Calculated properties

Crystal & Symmetry & System & Method & Remark & Integrated spin magnetization in the atom's Voronoi volume [electrons] \\
\hline
4H-carborundum & - & platinum substitutional on silicon, 4H polytype, charge -1, spin 3/2, on the hexagonal site of Si, about C3v symmetry, nucleus: Pt with 4 C at 2.07 to 2.09 Å, part of the defect and with the most spin & PBEsol on HSE06 geometries & - & 0.911 \\
o-hafnium(IV) oxide & No. 29 & zirconium–vacancy defect pair (Zr_Hf–V_O), charge -1, spin 1/2, on the O site with 4 Hf at a mean 2.18 Å, about C1 symmetry, nucleus: Hf with 6 O at 2.04 to 2.22 Å, 3.36 Å from the atom with the most spin & r²SCAN on HSE06 geometries & the electron may be partly the host's own & 0.124 \\
baddeleyite (zirconium(IV) oxide) & - & chlorine–silicon defect pair (Cl_O–Si_Zr), charge 0, spin 1/2, on the O site with 3 Zr at a mean 2.09 Å, about C1 symmetry, nucleus: Zr with 7 O at 2.05 to 2.32 Å, 5.65 Å from the atom with the most spin & r²SCAN on HSE06 geometries & this charge is never the stable one & 0.010 \\
diamond cubic elemental silicon & - & platinum–selenium defect pair (Pt_Si–Se_Si), charge +1, spin 1/2, about C1 symmetry, nucleus: Si with 4 Si at 2.35 to 2.38 Å, 3.85 Å from the atom with the most spin & PBEsol on HSE06 geometries & sensitive to the k-mesh & 0.023 \\